DFT results

r²SCAN+rVV10 gives the reaction Si-C + CH3OH → Si-OCH3 + H-C of one molecule with one Si-C bond in amorphous silicon oxycarbide with 9% C and no H (modelled as Si42C10O64) (at one 2.05 Å bond picked for a low transition state, with the attacked Si bonded to 2 O and 2 C, and the leaving C to 4 Si at angles of 100°, 101° and 113° to the bond) (remark: this method missed its lab check on reaction energies; the glass is a bond-switching model) a reaction free energy (25 °C, 1 bar of each gas) of -0.35 eV, a reaction free energy (400 °C, 1 bar of each gas) of 0.38 eV and a reaction free energy (900 °C, 1 bar of each gas) of 1.32 eV.